Computed values

| compound | case | method | remark | result |
|---|---|---|---|---|
| amorphous HfO$_{2}$ film surface with an areal OH density of 6.7/nm² | reaction HfCl4 → HfCl3* + Cl* at a full inhibitor layer of benzotriazole (bound by benzotriazole + OH* → C6H4N3* + H2O; 4.2 per nm²), less one molecule per cell,, 1.19 nm² cell, gas at 10 Pa | transition-state theory on r2SCAN+rVV10 | not checked against measurements; from a constrained structure, not a true saddle; one patch of a glass that a learned potential made; other bonds change too; the product can fall back, so it assumes a further step that takes 1 s; the top may be a constrained point on the way into the layer; with estimated vibrations | log10 of the net turnover frequency in s⁻¹ at 150 °C, neglecting competing reactions 1.5; log10 of the net turnover frequency in s⁻¹ at 250 °C, neglecting competing reactions -1.1; log10 of the net turnover frequency in s⁻¹ at 350 °C, neglecting competing reactions -3.1 |
| TiN(111), with a full layer of O in the places of the next N, and H on one O in three | reaction O-H* + Hf(OiPr)4 → O-Hf(OiPr)3* + iPrOH (Hf(OiPr)4 = tetraisopropoxohafnium), 1.62 nm² cell, gas at 10 Pa | transition-state theory on optB88-vdW//r2SCAN+rVV10 | r2SCAN+rVV10 missed its lab check on sticking probabilities; a lower path may exist | log10 of the net turnover frequency in s⁻¹ at 150 °C, neglecting competing reactions 1.9; log10 of the net turnover frequency in s⁻¹ at 250 °C, neglecting competing reactions 4.0; log10 of the net turnover frequency in s⁻¹ at 350 °C, neglecting competing reactions 4.0; log10 of the net turnover frequency in s⁻¹ at 450 °C, neglecting competing reactions 4.0 |
| amorphous SiO2 with 4.1 OH per nm² | reaction O-[C3H9Si]* + GaCl3 → O-GaCl2* + [C3H9Si]Cl at a full inhibitor layer of (dimethylamino)trimethylsilane (bound by SiMe3(NMe2) + H* → SiC3H9* + C2H7N; 2.8 per nm²), less one molecule per cell,, 1.45 nm² cell, gas at 10 Pa | transition-state theory on HSE06-D3(BJ)//r2SCAN+rVV10 | not checked against measurements; one patch of a glass that a learned potential made; the slab has a lower form; with estimated vibrations | log10 of the net turnover frequency in s⁻¹ at 150 °C, neglecting competing reactions -7.6; log10 of the net turnover frequency in s⁻¹ at 250 °C, neglecting competing reactions -6.1; log10 of the net turnover frequency in s⁻¹ at 350 °C, neglecting competing reactions -5.2 |
| Cu(100), with half a layer of Cl in fourfold hollows (c(2×2)) | reaction HfCl4 → HfCl4 (which only trades Cl with the surface, and is left with no bond to it), 1.01 nm² cell, gas at 10 Pa | transition-state theory on r2SCAN+rVV10 | this method missed its lab check on sticking probabilities; a product has no bond to the surface, and might desorb; the product can fall back, so it assumes a further step that takes 1 s | log10 of the net turnover frequency in s⁻¹ at 150 °C, neglecting competing reactions -9.2; log10 of the net turnover frequency in s⁻¹ at 250 °C, neglecting competing reactions -8.8; log10 of the net turnover frequency in s⁻¹ at 350 °C, neglecting competing reactions -9.3; log10 of the net turnover frequency in s⁻¹ at 450 °C, neglecting competing reactions -9.6 |
| 0.25 ML O(hcp)/Ru(0001) in the (2×2) phase | reaction [C4H9S]* + Ru(EtCp)2 → EtCp* + [C4H9S]Ru(EtCp) (Ru(EtCp)2 = bis(ethylcyclopentadienyl)ruthenium) at a full inhibitor layer of butanethiol (bound by BuSH → C4H9S* + ½ H2; 5.7 per nm²), 1.76 nm² cell, gas at 10 Pa | transition-state theory on optB88-vdW//r2SCAN+rVV10 | not checked against measurements; a surface atom is drawn up, over an unknown barrier; from a constrained structure, not a true saddle; the final products' energy is unknown; with estimated vibrations | log10 of the net turnover frequency in s⁻¹ at 150 °C, neglecting competing reactions -82.2; log10 of the net turnover frequency in s⁻¹ at 250 °C, neglecting competing reactions -66.6; log10 of the net turnover frequency in s⁻¹ at 350 °C, neglecting competing reactions -55.9 |
| bare W(110) slab | reaction [C4H10Si]H* + HfCl4 → [C4H10Si]HfCl3* + HCl at a full inhibitor layer of butylsilane (bound by SiH3(nBu) → SiC4H11* + ½ H2; 4.7 per nm²), less one molecule per cell,, 1.48 nm² cell, gas at 10 Pa | transition-state theory on rev-vdW-DF2//r2SCAN+rVV10 | not checked against measurements; from a constrained structure, not a true saddle; the reference layer relaxed to a lower form; the top may be a constrained point on the way into the layer; with estimated vibrations | log10 of the net turnover frequency in s⁻¹ at 150 °C, neglecting competing reactions -1.5; log10 of the net turnover frequency in s⁻¹ at 250 °C, neglecting competing reactions -1.4; log10 of the net turnover frequency in s⁻¹ at 350 °C, neglecting competing reactions -1.3 |
| a-MoO$_{3}$ with 4.1 OH/nm² (Mo native oxide model) | reaction O-H* + HfCl4 → O-HfCl3* + HCl at a full inhibitor layer of pyridine (bound by pyridine → C5H4N* + H*; 2.0 per nm²), 1.46 nm² cell, gas at 10 Pa | transition-state theory on rev-vdW-DF2//r2SCAN+rVV10 | not checked against measurements; a structure isn't fully relaxed; from a constrained structure, not a true saddle; its electronic state is in doubt; one patch of a glass that a learned potential made; with estimated vibrations | log10 of the net turnover frequency in s⁻¹ at 150 °C, neglecting competing reactions 3.8; log10 of the net turnover frequency in s⁻¹ at 350 °C, neglecting competing reactions 4.1 |
| amorphous Si3N4 with 4.3 NH2 and 4.3 NH per nm² | reaction C8H18O3P* + H* → C8H18 + HO3P* at a full inhibitor layer of octylphosphonic acid (bound by OctPO3H2 + NH2* → PC8H18O3* + NH3; 4.3 per nm²), 1.16 nm² cell | transition-state theory on rev-vdW-DF2//r2SCAN+rVV10 | r2SCAN+rVV10 missed its lab check on layers' densities and losses; its edge-sharing tetrahedra may be unusually reactive; one patch of a glass that a learned potential made; other bonds change too; the slab has a lower form | log10 of the net turnover frequency in s⁻¹ at 150 °C, neglecting competing reactions -17.9; log10 of the net turnover frequency in s⁻¹ at 250 °C, neglecting competing reactions -11.9; log10 of the net turnover frequency in s⁻¹ at 350 °C, neglecting competing reactions -7.8; log10 of the net turnover frequency in s⁻¹ at 450 °C, neglecting competing reactions -4.8 |
| Si(100)-(2×1):H with one H per dimer atom | reaction Si-H* + Ru(tmm)(CO)3 → Si-Ru(CO)3(tmm·H)* (Ru(tmm)(CO)3 = tricarbonyl(trimethylenemethane)ruthenium), 1.18 nm² cell, gas at 10 Pa | transition-state theory on r2SCAN+rVV10 | this method missed its lab check on sticking probabilities; from a constrained structure, not a true saddle; with estimated vibrations | log10 of the net turnover frequency in s⁻¹ at 350 °C, neglecting competing reactions -8.9; log10 of the net turnover frequency in s⁻¹ at 450 °C, neglecting competing reactions -7.5 |
| bare Mo(110) slab | reaction C3H9Si* → CH3* + C2H6Si* at a full inhibitor layer of (diethylamino)trimethylsilane (bound by SiMe3(NEt2) → C4H10N* + SiC3H9*; 1.3 per nm²), 1.54 nm² cell | transition-state theory on optB88-vdW//r2SCAN+rVV10 | r2SCAN+rVV10 missed its lab check on layers' densities and losses; faster ways of decomposing weren't searched; the product can fall back, so it assumes a further step that takes 1 s; the products may lie far above their lowest places; with estimated vibrations | log10 of the net turnover frequency in s⁻¹ at 150 °C, neglecting competing reactions -0.5; log10 of the net turnover frequency in s⁻¹ at 250 °C, neglecting competing reactions -0.5; log10 of the net turnover frequency in s⁻¹ at 350 °C, neglecting competing reactions -0.5; log10 of the net turnover frequency in s⁻¹ at 450 °C, neglecting competing reactions -0.5 |